DFT results

Ba5Au2Sn (I4/mcm); r2SCAN; field gradient Vzz (Au): 16.3 ×10²¹ V/m²; field gradient's asymmetry (Au): 0.94; quadrupole coupling size (Au): 215 MHz; highest NQR line (Au): 122 MHz